Calculated properties

| crystal | functional | remark | dissociation energy D_0 [eV] |
|---|---|---|---|
| gas-phase dissociation Co(allyl)(CO)2⁻ → Co(CO)2 + allyl⁻ | ωB97M-V//ωB97X-D3(BJ) | not checked against measurements; the double hybrid and the other functionals disagree | 2.69 |